Computed values

DFT (r2SCAN) run on beta-Ga2O3, Ti–N complex (Ti_Ga–N_O) finished: binding energy of the complex (N_O[+] + Ti_Ga[+] ⇌ (N_O-Ti_Ga)[2+], > 0 is attractive) = -0.39 eV, binding energy of the complex (N_O[0] + Ti_Ga[+] ⇌ (N_O-Ti_Ga)[+], > 0 is attractive) = -0.17 eV, binding energy of the complex (N_O[−] + Ti_Ga[+] ⇌ (N_O-Ti_Ga)[0], > 0 is attractive) = 0.58 eV
PBE0 run on monoclinic HfZrO4 (Pc, #7), W–Ga complex (W_Hf–Ga_Hf), chemically ordered alloy (remark: some electrons of Ga_Hf–W_Hf(-4) may be the host's own; some electrons of W_Hf(-3) may be the host's own; a level of Ga_Hf–W_Hf may be missing) finished: binding energy of the complex (Ga_Hf[−] + W_Hf[3−] ⇌ (Ga_Hf-W_Hf)[4−], > 0 is attractive) = -0.22 eV
PBE0 run on monoclinic HfO2, La–In complex (La_Hf–In_Hf) (remark: the host may rearrange around In_Hf–La_Hf(0)) finished: binding energy of the complex (In_Hf[0] + La_Hf[0] ⇌ (In_Hf-La_Hf)[0], > 0 is attractive) = 1.25 eV
DFT (r2SCAN) run on monoclinic ZrO2, F–Mg complex (F_i–Mg_Zr) (remark: Mg_Zr–F_i can rearrange into a lower defect; F_i can rearrange into a lower defect) finished: binding energy of the complex (Mg_Zr[2−] + F_i[−] ⇌ (Mg_Zr-F_i)[3−], > 0 is attractive) = 0.00 eV
hybrid DFT (HSE06) run on 4H-SiC, O–O complex (O_i–O_i) finished: binding energy of the complex (O_i[0] + O_i[0] ⇌ (O_i-O_i)[0], > 0 is attractive) = 1.14 eV, binding energy of the complex (O_i[2−] + O_i[0] ⇌ (O_i-O_i)[2−], > 0 is attractive) = 1.38 eV
DFT (r2SCAN) run on low quartz (SiO2), Ga–Al complex (Ga_Si–Al_Si) finished: binding energy of the complex (Al_Si[0] + Ga_Si[0] ⇌ (Al_Si-Ga_Si)[0], > 0 is attractive) = 0.20 eV, binding energy of the complex (Al_Si[−] + Ga_Si[0] ⇌ (Al_Si-Ga_Si)[−], > 0 is attractive) = 0.47 eV, binding energy of the complex (Al_Si[−] + Ga_Si[−] ⇌ (Al_Si-Ga_Si)[2−], > 0 is attractive) = -1.27 eV
DFT (r2SCAN) run on alpha-Al2O3 (R-3c), Si on Al's site next to Ti on Al's site (remark: some electrons of Si_Al(-2) may be the host's own) finished: binding energy of the complex (Si_Al[2−] + Ti_Al[−] ⇌ (Si_Al-Ti_Al)[3−], > 0 is attractive) = 0.05 eV
PBE0 run on C-type Y2O3, H–N complex (H_i–N_O) (remark: the host may rearrange around N_O–H_i(+5); N_O–H_i(+5) may not be converged) finished: binding energy of the complex (N_O[4+] + H_i[+] ⇌ (N_O-H_i)[5+], > 0 is attractive) = -1.10 eV
hybrid DFT (HSE06) run on β-Si3N4, O–Ge complex (O_N–Ge_Si) (remark: the host may rearrange around Ge_Si–O_N(-3); some electrons of Ge_Si–O_N(-3) may be the host's own; the host may rearrange around O_N(-3); some electrons of O_N(-3) may be the host's own) finished: binding energy of the complex (EF at the CBM, > 0 is attractive) = -0.96 eV
hybrid DFT (HSE06) run on alpha-BeO, H–vacancy complex (H_i–V_O) (remark: the atom fills the vacancy) finished: binding energy of the complex (V_O[0] + H_i[+] ⇌ (V_O-H_i)[+], > 0 is attractive) = 3.86 eV
hybrid DFT (HSE06) run on hexagonal La2O3 (P-3m1), Al on La's site next to a vacancy of La (remark: Al_La–v_La can rearrange into a lower defect) finished: binding energy of the complex (EF at midgap, > 0 is attractive) = 0.26 eV, binding energy of the complex (EF at the CBM, > 0 is attractive) = -0.21 eV
hybrid DFT (HSE06) run on GaN, P–Ca complex (P_N–Ca_Ga) (remark: Ca_Ga–P_N(+5) can rearrange into a lower defect; Ca_Ga–P_N(+5) may not be converged; Ca_Ga–P_N can rearrange into a lower defect) finished: binding energy of the complex (EF at the VBM, > 0 is attractive) = 2.86 eV
hybrid DFT (HSE06) run on diamond-cubic Ge (Fd-3m), C on Ge's site next to interstitial H finished: binding energy of the complex (EF at the VBM, > 0 is attractive) = 0.91 eV, binding energy of the complex (EF at midgap, > 0 is attractive) = 1.28 eV, binding energy of the complex (EF at the CBM, > 0 is attractive) = 1.33 eV, binding energy of the complex (neutral pair from neutral constituents, > 0 is attractive) = 1.58 eV